| compound | case | method | remark | result |
|---|---|---|---|---|
| cleavage of the Si–O bond in SiF₃-OSi(CH₃)₃ (a model cluster for a silylated oxide or low-k dielectric) by aqueous HF₂⁻ | 3 additional explicit water molecules, 1 M etchant, associative pathway, not the lowest path found | LC-ωPBE-D3(BJ)/SMD//B3LYP-D4 | this method missed its lab check; rough, as a constrained structure stands in for a saddle | free energy of activation ΔG_act (25 °C, max. rise from reactants or any prior minimum) 34.7 kJ mol⁻¹ |
| low-density amorphous InGaZnO₄ (5.53 g/cm³) | nearest metal to an H on metal at interstitial H (charge -1) | LAK ΔSCF on r2SCAN geometries | not checked against measurements; a learned potential made the glass; without the cell's charged background, about 0.2 eV higher per unit of positive charge; some sites include a lasting rearrangement of the glass; most sites probably have a lower form | mean In 3d core-level binding-energy shift over 9 In sites (relative to the In mean in the defect-free film) -0.22 eV; In 3d binding energy minus its mean value in the defect-free film (minimum over 9 In sites) -0.72 eV; highest In 3d core-level shift among 9 In sites, relative to the mean In 3d binding energy of the defect-free film 0.02 eV; ΔEB(In 3d) averaged over the 5 sites with a first coordination shell of 4 O and 1 H, measured from the mean In value in the film without defects -0.21 eV; ΔEB(In 3d) averaged over the 4 sites with a first coordination shell of 5 O and 1 H, measured from the mean In value in the film without defects -0.24 eV; mean Zn 2p core-level binding-energy shift over 15 Zn sites (relative to the Zn mean in the defect-free film) -0.08 eV |
| atomic H adsorbed on Ru(0001) precovered with 2.9 tmm per nm² | 1.02 nm² cell, tmm: trimethylenemethane | RPBE//rev-vdW-DF2 | the same calculation in rev-vdW-DF2 missed its lab check on clean surfaces | formation energy relative to H₂(g) -0.19 eV; E_ads − E_ads(clean surface), positive if weaker 0.28 eV |
| Si-O bond-breaking step in the wet etch of Si(CH₃)₃-OSiH₃ (cluster model of an organosilicate low-k dielectric) by aqueous OH⁻ with N(CH₃)₄⁺ | 3 extra explicit H2O, [preassociated etchant] = 1 M, associative mechanism | ωB97M-V/SMD//B3LYP-D4 | this method missed its lab check | electronic energy of the reactant complex relative to the isolated reactants -33.0 kJ mol⁻¹; electronic energy change from the separated reactants to the first transition state (forming the Si-O bond) 4.0 kJ mol⁻¹; Eel(adduct intermediate) − Eel(separated reactants) -12.1 kJ mol⁻¹; electronic energy of the second transition state (Si–O bond breaking) with respect to the isolated reactants -0.7 kJ mol⁻¹; product complex (PC) electronic energy relative to infinitely separated reactants -71.3 kJ mol⁻¹ |